DFT results

[r²SCAN+rVV10] Ni(001) on MgAl2O4(001) (spinel structure): spacing = 2.15 Å
[r²SCAN+rVV10] orthorhombic CuSbS2 (001)/cubic SrZrO3 (100): work of separation = 0.78 J/m², shortest distance across = 1.96 Å, interface dipole = 1.10 eV
[r²SCAN+rVV10 with HSE06 band edges] tetragonal BaTe2 (112)/tetragonal HgCdTe2 (001) [zincblende (100)]: valence offset (film less substrate) = 0.51 eV, conduction offset (film less substrate) = 1.16 eV
[r2SCAN meta-GGA] NbRh on ZnS(110): interface energy = 0.79 J/m²
[HSE06 + SOC] InAs1−xPx (x = 0.6875)/InAs heterojunction, pseudomorphic on InAs(110): electron barrier from the first layer into the second = -0.181 eV, hole barrier from the first layer into the second = -0.189 eV, calculated first layer's gap = 0.671 eV, calculated second layer's gap = 0.300 eV
[r²SCAN with HSE06 band edges] interface between HfC and Si (110) (remark: this method failed its lab check): electron barrier = 0.61 eV, hole barrier = 0.51 eV
[r²SCAN+rVV10] cubic VN (100)/cubic Ag (100): work of separation = 1.50 J/m², shortest distance across = 2.38 Å, contact potential = -0.53 eV
[r²SCAN with hybrid band edges] amorphous Hf0.9Y0.1O1.19N0.51 on a 4H-SiC substrate (remark: a learned potential made the glass): hole barrier = 1.102 eV